Simulation summary

compound & case & functional & remark & result \\
\hline
Sc at the Σ17 (530)[001] STGB in bcc Mo & one solute atom per 0.87 nm² & DFT-PBEsol & only its sign in r2SCAN was checked against measurements & Rice-Wang strengthening energy per solute atom (positive = strengthening, negative = embrittling), solute in its most stable site on either fracture surface -1.30 eV \\
amorphous Ga-Zn mixed oxide with a molar Ga-to-Zn ratio of 2:1 & Ga atom (bonded to 4 O; 3.22 Å from the defect) at an O vacancy (charge +2; the missing O was bonded to 2 Ga and 1 Zn; nearest metals Zn at 1.9 Å, Ga at 2.5 Å, Ga at 2.8 Å, Ga at 2.8 Å and Ga at 3.2 Å) & LAK on r2SCAN geometries & such values missed their lab check; a learned potential made the glass & gallium-71 quadrupolar coupling C_Q 14.8 MHz \\